compound & case & functional & remark & standard deviation over sites beside voids of the formation energy (charge 0) [eV] & standard deviation over sites beside voids of the formation energy (charge -1) [eV] & standard deviation over sites beside voids of the formation energy (charge -2) [eV] \\
\hline
an interstitial O2 molecule in amorphous In-Ga-Zn oxide (In:Ga:Zn = 5:1:3) & Fermi level at the conduction band minimum, against O2 gas & HSE06 (relaxed in HSE06) & a learned potential made the glass; not checked against measurements, and a related check on crystals missed; without dispersion & 0.53 & 0.31 & 0.27 \\